Calculated properties

CdZnSeTe (space group R3m, rhombohedral)
functional: optB88-vdW
average volume per atom: 30.0 Å3/atom

CoAg2Cu (space group Pmm2, orthorhombic), +3% biaxial strain parallel to (001)
functional: PET-OMat-S (machine-learned potential)
average volume per atom: 15.2 Å3/atom

VTiTaC3 (space group I4mm)
functional: r²SCAN
electronic DOS in a window of about ±0.2 eV centered on the Fermi energy: 0.424 states/eV per atom

CdHgSTe (space group P3m1, trigonal), -1% biaxial strain parallel to (0001)
functional: PBE0
remark: doubtful: the run may have ended in a false, metastable or unconverged electronic or spin state
calculated minimum direct energy gap: 0.679 eV

CuFeSe2 (space group P-42m), +1.5% biaxial strain in the (001) plane
functional: PBEsol
strain perpendicular to the (001) plane: -1.252 %

AgSn (space group Pm-3m, cubic)
functional: PBE
remark: doubtful: it includes the strain energy of another functional's geometry
energy relative to the P3m1 phase: 0.64 meV per atom

fcc cobalt
functional: PBE
net magnetization: 1.62 μB per atom
experiment: saturation moment per atom = 1.7 μB (fcc, bulk phase value)

SnSi4C2Ge3 (space group Cm, monoclinic), -1% biaxial strain parallel to (001)
functional: MACE-MPA-0 (machine-learned potential)
average volume per atom: 17.6 Å3/atom